Simulation summary

hydroxylated α-Al2O3(0001) slab carrying 15.3 bridging OH groups per square nanometer of surface, C atom (in a molecule with no bond to the surface; bonded to 3 H and C; one of 3 alike) of intact adsorbed tBuCOOH, θ = 0.73 nm⁻² / r2SCAN ΔSCF on r2SCAN+rVV10 geometries / binding energy Eb of the carbon 1s level with respect to the vacuum level of the surface without adsorbates (calibrated to one measured line): 289.76 eV
pre-reaction complex for the gas-phase abstraction reaction W(CH3)6 + H → W(CH2)(CH3)5 + H2, total electron spin 1/2 / PBE0-D3(BJ)//ωB97X-D3(BJ) (remark: not checked against measurements) / ΔH(298 K) relative to separated reactants: -0.3 kJ mol⁻¹